First-principles data

PBEsol predicts that NaAlS2 (R-3m) (remark: without LO-TO splitting) has a highest phonon wavenumber at q = 0 (without LO–TO splitting) of 437 cm-1. PBEsol gives trigonal AgAuNiSn (P3m1, trigonal) (remark: without LO-TO splitting) a highest phonon wavenumber at q = 0 (without LO–TO splitting) of 240 cm-1.